First-principles data

Formula; Case; Theory; Remark; Quadrupole coupling C_Q of ¹¹⁵In [MHz]
am-InGaZnO4; "In atom (bonded to 6 O; 3.86 Å from the defect) at an O vacancy holding two H (charge 0; as two H on metals; the missing O was bonded to 2 Ga and 1 Zn; nearest metals Ga at 1.9 Å, Zn at 2.1 Å, Ga at 2.5 Å, Ga at 3.1 Å and Zn at 3.4 Å)"; HSE06 on r²SCAN geometries; "such values missed their lab check, which had only other elements; a learned potential made the glass; the sign means little, as η is near 1"; 215
amorphous InGaZnO_x (In/Ga/Zn molar ratio 2/1/1); "In atom (bonded to 5 O; 2.52 Å from the defect) at an O vacancy holding two H (charge +2; as one H on metal and a hydroxyl; the missing O was bonded to 2 In and 2 Zn; nearest metals Zn at 1.9 Å, In at 2.2 Å, In at 2.2 Å, Zn at 2.6 Å and Zn at 3.5 Å)"; HSE06 on r²SCAN geometries; "such values missed their lab check, which had only other elements; a learned potential made the glass"; -121